First-principles data

With DFT-r2SCAN, we obtain for CsCl-type VTc a formation energy of -0.45 eV/atom. With r2SCAN+rVV10, we obtain for AgCuSF$_6$ (#4) a formation energy of -1.60 eV/atom. Calculations on the zirconium oxide ZrO$_2$ (#11) with r2SCAN+rVV10 yield a formation energy of -3.78 eV/atom. As measured, ZrO2 (phase not stated) has a formation enthalpy of -1100 kJ/mol (293 K). Calculations on the zirconium carbide Zr$_7$C$_2$ (#164) with DFT-r2SCAN yield a formation energy of -0.47 eV/atom. Calculations on Zn2ZrO4 (Pnnm) with DFT-r2SCAN yield a formation energy of -2.47 eV/atom. Calculations on the mercury vanadium oxide HgVO$_3$ (#167) with DFT-r2SCAN yield a formation energy of -1.65 eV/atom. With r2SCAN+U, we obtain for Ti3Ru2Ir3Si2O20 (Cmm2) a formation energy of -2.13 eV/atom. Calculations on Ta3Ru5 (Cmmm) with DFT-r2SCAN yield a formation energy of -0.36 eV/atom. Calculations on K$_2$Fe$_2$O(BO$_3$)$_2$ (#150) with r2SCAN+U+rVV10 yield a formation energy of -2.18 eV/atom. With DFT-r2SCAN, we obtain for Mg$_2$Zn$_2$SiN$_4$ (#29) a formation energy of -0.75 eV/atom. Calculations on Hf2GeO2 (P-1) with DFT-r2SCAN yield a formation energy of -2.51 eV/atom. Calculations on the copper mercury oxide Cu$_2$HgO$_4$ (#2) with r2SCAN+rVV10 yield a formation energy of -0.52 eV/atom.